DFT results

* polar o-phase (Pca21) ZrO2 (010) film with 6 layers of metal ions and vacuum on both sides, clean slab at +3% equibiaxial strain, polar axis along [001]: r2SCAN+rVV10 (remark: not checked against measurements) in-plane stress along the cell's 5.24 Å edge (of the equally strained bulk crystal, positive if tensile) 10.51 GPa, in-plane stress perpendicular to the cell's 5.24 Å edge (of the equally strained bulk crystal, positive if tensile) 8.65 GPa, in-plane shear stress magnitude along the cell's 5.24 Å edge (of the equally strained bulk crystal) 0.00 GPa